Calculations on GeSeBr2 (space group Pnna) with r²SCAN+rVV10 yield an average Bader volume of Ge of 14.5 Å3, an average Bader volume of Se of 33.3 Å3 and an average Bader volume of Br of 38.8 Å3.
With r²SCAN, we obtain for Y5In (space group Cm) an average Bader volume of Y of 28.6 Å3 and an average Bader volume of In of 40.8 Å3.